Calculated properties

DFT (PBEsol) predicts that orthorhombic TaNb2W6Al3 intermetallic (space group Immm, No. 71) has a mean Nb–neighbor distance (8 nearest neighbors) of 2.733 angstrom. r2SCAN meta-GGA predicts that monoclinic Nb3W2 intermetallic (space group C2/m, No. 12) has a mean Nb–neighbor distance (8 nearest neighbors) of 2.811 angstrom. DFT (PBEsol) predicts that monoclinic NbCr2Mn3Ru6 intermetallic (space group C2/m, No. 12) has a mean Nb–neighbor distance (8 nearest neighbors) of 2.604 angstrom and a mean Cr–neighbor distance (8 nearest neighbors) of 2.581 angstrom. r2SCAN meta-GGA gives monoclinic tantalum niobium sulfide Ta3Nb3S8 (space group Pm, No. 6) a mean Nb–neighbor distance (8 nearest neighbors) of 2.619 angstrom and a mean Ta–neighbor distance (8 nearest neighbors) of 2.611 angstrom. r2SCAN meta-GGA predicts that monoclinic tantalum niobium telluride Ta5NbTe8 (space group Pm, No. 6) has a mean Nb–neighbor distance (8 nearest neighbors) of 2.888 angstrom and a mean Ta–neighbor distance (8 nearest neighbors) of 2.881 angstrom. DFT (PBEsol) gives monoclinic Ta8NbV5 intermetallic (space group Pm, No. 6) a mean Nb–neighbor distance (8 nearest neighbors) of 2.770 angstrom and a mean V–neighbor distance (8 nearest neighbors) of 2.724 angstrom. r2SCAN meta-GGA gives WTa5Nb (space group Cm) a mean Nb–neighbor distance (8 nearest neighbors) of 2.848 angstrom and a mean Ta–neighbor distance (8 nearest neighbors) of 2.851 angstrom. r2SCAN meta-GGA predicts that orthorhombic Ta2NbW2Mo2 intermetallic (space group Amm2, No. 38) has a mean Nb–neighbor distance (8 nearest neighbors) of 2.802 angstrom. r2SCAN meta-GGA predicts that TaNbW4 (space group P-1) has a mean Nb–neighbor distance (8 nearest neighbors) of 2.794 angstrom. r2SCAN meta-GGA predicts that orthorhombic Ta3NbRu6 intermetallic (space group Amm2, No. 38) has a mean Nb–neighbor distance (8 nearest neighbors) of 2.687 angstrom.